First-principles data

PBEsol gives a (11-20) slab of rhombohedral bismuth arsenide (BiAs) (R3m, #160) (8.4 Å thick film) an ionization potential of 4.47 eV. PBE gives Si2GeC (P3m1) a volume per atom of 15.5 A^3/atom.